Calculations on CuPd₃O₄ (space group Pmna) with r²SCAN+U, from the elastic constants yield a longitudinal sound speed of a polycrystal of 5.48 km/s, a shear sound speed of a polycrystal of 2.30 km/s and a Debye temperature from the elastic constants of 323 K.